Crystal	Symmetry	System	Functional	Remark	Result
Al4NP3	P-4m2, tetragonal	-	PBEsol	-	S-wave velocity of the polycrystalline material 4.485 km/s; elastic Debye temperature θD 575.2 K
CdRb4P2	R-3m, rhombohedral	-	revTPSS	doubtful: it includes the strain energy of another functional's geometry	ΔEf -0.32 eV/atom
V3ZrP2	I4mm, tetragonal	-	PBEsol	-	ΔEf -0.93 eV/atom
GaZnZr2	P4/mmm, tetragonal	-	HSE06	-	calculated bandgap 0.00 eV
Co3Fe2	I4/mmm, tetragonal	-	r²SCAN	-	calculated bandgap 0.00 eV
Au4Ti	I4/m, tetragonal	+1.6% biaxial strain in the (110) plane	PET-OMAD-S (machine-learned potential)	-	energy relative to the unstrained structure 4.733 meV per atom; direction-averaged in-plane stress σip (positive for tension) 2.882 GPa
Zr2Cd	I4/mmm	-	PBEsol	-	mean atomic volume 21.3 Å^3/atom
ZnLaSi	P63/mmc, hexagonal	-	HISS	-	elastic constant C33 130.1 GPa; elastic constant C44 67.53 GPa; isotropic Poisson ratio (VRH) 0.181; polycrystalline longitudinal sound velocity 5.494 km/s; S-wave velocity of the polycrystalline material 3.428 km/s; elastic Debye temperature θD 398.3 K
Sr2LaFeO6	Fm-3m	-	HSE06	not the ground state	density ρ 5.512 g/cc; mean distance to the closest neighbouring atom 2.101 Å; cell parameter a 8.250 Å; mean La-site bond distance (CN = 6) 2.286 Å
Sc4As3Te	Cmmm	-	HSE06	-	calculated bandgap 0.00 eV
YbCs2Cl4	I4/mmm, tetragonal	-	PBEsol	-	calculated bandgap 0.57 eV
LiTiB	Cmcm, orthorhombic	-	BEEF-vdW	doubtful: it relaxed to a cell whose proportions differ from the given one's by over 8%	DOS within ~0.2 eV of EF 0.650 states/eV per atom
AlCdAsSe	R3m, rhombohedral	-	PBEsol	without LO-TO splitting	highest Γ-point phonon frequency 339 cm⁻¹
Au3Ba2	R-3m, rhombohedral	-	r²SCAN	-	cell parameter a 4.816 Å; unit-cell edge length c 23.95 Å; density ρ 8.963 g/cc; mean distance to the closest neighbouring atom 3.142 Å
V2BiInO8	I-4m2, tetragonal	-	LDA	-	calculated bandgap 1.98 eV
ZrTa2AsP2	Amm2, orthorhombic	-	PBEsol	-	mean atomic volume 16.9 Å^3/atom